First-principles data

otherwise H-covered Si(001)-2×1, with its top two layers of Ge, reaction Cl* + H* → HCl(g) (recombinative desorption) at the two atoms of one dimer (Ge-Cl and Ge-H), surface cell area 2.36 nm² by transition-state theory on r²SCAN+rVV10 (remark: this method missed its lab check on barriers; the products lie above the transition state) => log10 k (k in s⁻¹) at 400 °C -0.1, log10 k (k in s⁻¹) at 600 °C 2.9, log10 k (k in s⁻¹) at 800 °C 4.9, log10 k (k in s⁻¹) at 1000 °C 6.2
otherwise bare Si(001)-(2×1) strained +3.0% in plane, reaction H* + H* → H2(g) (recombinative desorption) at neighbouring atoms of two dimers in one row (Si-H and Si-H), surface cell area 2.51 nm² by transition-state theory on rev-vdW-DF2//r²SCAN+rVV10 (remark: r2SCAN+rVV10 missed its lab check on barriers; a bare dimer is flat rather than buckled in some state; on this stretched face a flat dimer may be lower) => log10 k (k in s⁻¹) at 400 °C -0.6, log10 k (k in s⁻¹) at 600 °C 2.8, log10 k (k in s⁻¹) at 800 °C 4.9, log10 k (k in s⁻¹) at 1000 °C 6.3
α-cristobalite SiO2(101) with single silanols (one OH per surface Si) at 4.9 per nm², reaction O-Hf(NEt2)3* → O-Hf(NHEt)(NEt2)2* + CH2=CH2 (alkene elimination; following O-H* + Hf(NEt2)4 → O-Hf(NEt2)3* + HNEt2; the grafted Hf is bonded to one O and one OH of the surface), surface cell area 1.63 nm² by transition-state theory on ωB97M-V//r²SCAN+rVV10 (remark: not checked against measurements) => log10 of the rate coefficient in s⁻¹ for the barrier crossing out of an intermediate at 100 °C -23.6, log10 of the rate coefficient in s⁻¹ for the barrier crossing out of an intermediate at 200 °C -15.8, log10 of the rate coefficient in s⁻¹ for the barrier crossing out of an intermediate at 300 °C -10.7, log10 of the rate coefficient in s⁻¹ for the barrier crossing out of an intermediate at 400 °C -7.1